Calculated properties

LDA run on HfSTe (P3m1) finished: net moment = 0.0 μB per atom
r2SCAN run on lutetium cobalt boride (Lu2Co3B6) (Cmmm) finished: net moment = 0.0 μB per atom
r2SCAN run on LaNi3Si2 (P63/mmc) finished: net moment = 0.0 μB per atom
r²SCAN+rVV10 run on 3R-MoTe2 finished: net moment = 0.0 μB per atom
r2SCAN run on Ba2Cu2O3 (C2/m) finished: net moment = 0.0 μB per atom
r²SCAN+rVV10 run on Zr2(AsO4)2(SO4) (Pc) finished: net moment = 0.0 μB per atom
r2SCAN run on Sc-Cu-Cd compound ScCuCd2 (I4/mmm) finished: net moment = 0.0 μB per atom
HSE06+D3 run on AsGaSe3 (Cmc2_1) finished: net moment = 0.0 μB per atom
r²SCAN+rVV10 run on Ba3OSb (Pm-3m) finished: net moment = 0.0 μB per atom
r²SCAN+rVV10 run on ordered GaSb0.125As0.875 (P-42m) finished: net moment = 0.0 μB per atom
r²SCAN+rVV10 run on GeInTe2 (R-3m) finished: net moment = 0.0 μB per atom
r2SCAN run on CoNbO4 (C2/m) finished: net moment = 0.0 μB per atom
r2SCAN run on strontium indium nitride (Sr6In2N) (Fm-3m) finished: net moment = 0.3 μB per atom
r²SCAN+rVV10 run on Ag3BO3 (R-3c) finished: net moment = 0.0 μB per atom
r²SCAN+U run on lanthanum magnesium nickel oxide (La2MgNiO6) (C2/m) finished: net moment = 0.0 μB per atom
r2SCAN run on zirconium zinc carbide (Zr3Zn3C) (Fd-3m) finished: net moment = 0.0 μB per atom
r2SCAN run on LaMg4Rh2 (P42/mnm) finished: net moment = 0.0 μB per atom
r²SCAN+rVV10 run on AsF6Na (R-3) finished: net moment = 0.0 μB per atom
r2SCAN run on Y-Au-Ga compound YAu3Ga2 (C2/m) finished: net moment = 0.0 μB per atom
r²SCAN+rVV10 run on Br2FHo (Cmcm) (remark: 4f moments left out) finished: net moment = 0.0 μB per atom
r²SCAN+U run on yttrium manganese iron oxide (Y2MnFeO6) (P2_1/c) finished: net moment = 0.0 μB per atom
r2SCAN run on chromium iron silicide (CrFe11Si4) (R-3m) finished: net moment = 0.0 μB per atom
r2SCAN run on iron germanide (Fe13Ge2) (P-1) finished: net moment = 2.2 μB per atom
r2SCAN run on lanthanum chromium selenide (LaCrSe3) (Pnma) finished: net moment = 0.0 μB per atom